Calculated properties

crystal	symmetry	system	theory	remark	result
monoclinic Sr₂LaSbO₆	P2₁/c, monoclinic	neutral La-on-Sr antisite (LaSr), 40-atom supercell, referenced to the pure elements	r2SCAN	-	energy of formation 0.6 eV
triclinic MgTiO₃	P1̄, triclinic	(001)-oriented surface, slab thickness = 10.1 Å	PBEsol+U	doubtful: it includes the strain energy of another functional's geometry	E_surf 0.7 J m-2
orthorhombic Ta₃TiSi₄	Cmc2₁, orthorhombic	-	PBEsol+DMFT	-	maximum long-time d-shell magnetic moment in the paramagnetic phase 0.128 Bohr magnetons; maximum instantaneous local moment of a d shell 1.624 Bohr magnetons; mass enhancement factor 1.040
monoclinic Y₄SnPTe₂	P2/m, monoclinic	I atom occupying a Te lattice site (ITe) (site 1 of 2), 1 of 8 replaced	r2SCAN+SOC	-	DOS within ~0.4 eV of EF 0.333 states/eV per atom
Ir3Zn	P-6m2	(11-20) surface, 8.2 Å film	LDA	-	workfunction 4.8 eV
tetragonal MnFeGa	I4mm, tetragonal	-	PET-OMat-S (machine-learned potential)	-	atomic volume 12 Å³ per atom
hexagonal Sc₅Si₃	P6₃/mcm, hexagonal	neutral Sc monovacancy (VSc) (15-fold site), Si-rich case, periodic cell with 32 atoms	r2SCAN	-	energy of formation 2.2 eV
BaCo2F6	P-31m	-	PET-OMat-S (machine-learned potential)	-	lowest ω_opt(Γ) (< 0 if imaginary) 69.47 cm^-1
rhombohedral Cd₂Hg₂STe₃	R3m, rhombohedral	Se atom occupying a S lattice site (SeS), 1 of 4 replaced	HSE12s	-	calculated gap between the highest occupied and lowest unoccupied levels 0.194 eV
monoclinic CrRh₅	Cm, monoclinic	-	PET-OMat-S (machine-learned potential)	-	G_VRH 112.9 GPa; isotropic Young's modulus in the Voigt–Reuss–Hill (VRH) scheme 294.6 GPa; νH 0.304; polycrystalline longitudinal sound velocity 5.915 km/s; polycrystalline transverse sound velocity 3.136 km/s; Debye temperature ΘD from the average sound velocity 436.5 K
orthorhombic La₄PtSeTe₂	Imma, orthorhombic	-	r2SCAN+SOC	-	DOS within ~0.4 eV of EF 0.689 states/eV per atom
orthorhombic TiCoSn	Pnma, orthorhombic	(010)-oriented surface, slab thickness = 8.1 Å	HISS	-	DOS within ~0.2 eV of EF 0.575 states/eV per atom